Calculated properties

Within harmonic free energies on RPBE//rev-vdW-DF2, O adatom overlayer on Hf/N-terminated HfN(100) (1.03 nm² cell) (remark: not checked against measurements; rough, and ignores reactions; a lower bound, as no denser layer was counted) is found to have an equilibrium adlayer density at 200 °C in 10 Pa O2 of 6.8 per nm², an equilibrium adlayer density at 300 °C in 10 Pa O2 of 6.8 per nm² and an equilibrium adlayer density at 400 °C in 10 Pa O2 of 6.8 per nm².
Within harmonic free energies on RPBE//rev-vdW-DF2, NH3(ads) on W(110) (1.14 nm² cell) (remark: rough, and ignores reactions) is found to have an equilibrium adlayer density at 200 °C in 10 Pa NH3 of 0.0 per nm², an equilibrium adlayer density at 300 °C in 10 Pa NH3 of 0.0 per nm² and an equilibrium adlayer density at 400 °C in 10 Pa NH3 of 0.0 per nm².